| Compound | Symmetry | Case | Method | Remark | Result |
|---|---|---|---|---|---|
| L12 TiIr3 | Pm-3m | (111) surface, 6.6 Å film | HSE06 hybrid DFT | doubtful: it includes the strain energy of another functional's geometry | surface energy per unit area 2.89 J m-2 |
| MgCd2Hg4Te7 | P1 | substitutional aluminum on the cadmium site (site 2 of 2), on 1 of 4 sublattice sites | DFT (PBEsol) | doubtful | ΔE_sub 0.42 eV |
| MgNiO2 | Pmmm | substitutional manganese on the nickel site, on 1 of 8 sublattice sites | SOGGA11 | - | total spin moment ms of the cell 3 Bohr magnetons; max. atomic spin moment ms 4.063 Bohr magnetons |
| majindeite (Mg2Mo3O8) | - | substitutional vanadium on the molybdenum site, on 1 of 6 sublattice sites | HSE06 hybrid DFT | doubtful: the cells may differ in a second way, such as a distortion that only some of them made, so their differences needn't come from the stated change | computed maximum gap around the Fermi energy 1.151 eV; computed energy of the lowest unoccupied state relative to the highest occupied state 1.151 eV |
| W3MoSe4Te4 | P-6m2 | substitutional niobium on the molybdenum site, on 1 of 4 sublattice sites | SevenNet-l3i5 (machine-learned potential) | doubtful: it includes the strain energy of another functional's geometry | ΔE_sub -0.60 eV |
| MgCdTe2 | Pmc21 | - | HSE06 hybrid DFT | - | volume 34.6 Å3/atom |
| La3Si2C2(100) slab | I4/mmm | 7.6-Å-thick slab | vdW-DF3-opt1 | - | surface energy per unit area 1.35 J m-2 |
| murdochite-type Mg6MnO8 | - | - | DFT (PBEsol) | - | max. atomic spin moment ms 2.566 Bohr magnetons |